Simulation summary

When trigonal Al₂Nb₃Ti₃C₄ in P3̄m1 (biaxially strained by +2% in the (0001) plane) is calculated with rSCAN, the electronic density of states near the Fermi level (within about 0.4 eV) is 0.321 states/eV per atom, the elastic strain energy is 13.01 meV/atom and the mean in-plane stress (negative in compression) is 7.872 GPa.

When hexagonal Al₉Pt₂Ca in P6/mmm (biaxially strained by +2% in the (0001) plane) is calculated with PBE, the electronic density of states near the Fermi level (within about 0.4 eV) is 0.375 states/eV per atom, the elastic strain energy is 8.411 meV/atom and the mean in-plane stress (negative in compression) is 2.980 GPa.

We ran PBE on orthorhombic Pd₂Ge in Pnma (keeping the Ni₂Ge lattice) and found that its electronic density of states near the Fermi level (within about 0.4 eV) is 0.279 states/eV per atom.

When monoclinic NbWTe₄ in P2₁/m is calculated with LDA, the electronic density of states near the Fermi level (within about 0.4 eV) is 0.408 states/eV per atom.

We ran SCAN on HfVS4 in Pc and found that its electronic density of states near the Fermi level (within about 0.4 eV) is 0.212 states/eV per atom, its electron spin polarization in an energy window around E_F is 79.34 % and its highest spin moment of any atom is 1.395 μ_B.

We ran r²SCAN on hexagonal copper(II) selenide (biaxially strained by +0.75% in the (0001) plane) and found that its electronic density of states near the Fermi level (within about 0.4 eV) is 0.342 states/eV per atom, its elastic strain energy is 1.192 meV/atom and its mean in-plane stress (negative in compression) is 1.431 GPa.

We ran PBEsol on tetragonal MoW in I4₁/amd and found that its electronic density of states near the Fermi level (within about 0.4 eV) is 0.577 states/eV per atom and its relative energy vs. Cmmm ordering is -0.019 meV/atom.

We ran PBEsol on monoclinic Al₃Cu₃AgPt₅ in P2/m and found that its electronic density of states near the Fermi level (within about 0.4 eV) is 0.220 states/eV per atom.

When BaMoP2O8 in C2/m (-0.8% biaxial strain in the (001) plane) is calculated with PBEsol (remark: doubtful), the electronic density of states near the Fermi level (within about 0.4 eV) is 0.247 states/eV per atom and the electron spin polarization in an energy window around E_F is 99.30 %.

When hexagonal NbTaC₂ in P6̄m2 is calculated with PBE, the electronic density of states near the Fermi level (within about 0.4 eV) is 0.730 states/eV per atom.

We ran SCAN on tetragonal Hf₄CN₃ in I4/mmm and found that its electronic density of states near the Fermi level (within about 0.4 eV) is 0.237 states/eV per atom.

When tetragonal Al₉CuAgIr in P4mm (biaxially strained by +1.5% in the (001) plane) is calculated with PBEsol, the electronic density of states near the Fermi level (within about 0.4 eV) is 0.350 states/eV per atom and the mean in-plane stress (negative in compression) is 2.641 GPa.

When monoclinic NiPd₂IrSi₄ in Pm is calculated with LDA, the electronic density of states near the Fermi level (within about 0.4 eV) is 0.270 states/eV per atom.

When monoclinic Sn₄Cu₃Au in C2 ((001) biaxial strain, ε_∥ = +1%, ε_⊥ = 0) is calculated with r²SCAN, the electronic density of states near the Fermi level (within about 0.4 eV) is 0.320 states/eV per atom, the elastic strain energy is 2.447 meV/atom and the mean in-plane stress (negative in compression) is 1.902 GPa.

We ran PBEsol on orthorhombic TaTi₃Si₈ in C222 and found that its electronic density of states near the Fermi level (within about 0.4 eV) is 0.280 states/eV per atom.

When orthorhombic W₃TaS₈ in Pmm2 (pressure: 2 GPa) is calculated with optB88-vdW, the electronic density of states near the Fermi level (within about 0.4 eV) is 0.212 states/eV per atom.